MACE-MPA-0 (machine-learned potential) gives trigonal AgIn$_2$SnBi (P3m1) a lowest ω$_{opt}$(Γ) (< 0 if imaginary) of 48.97 cm-1.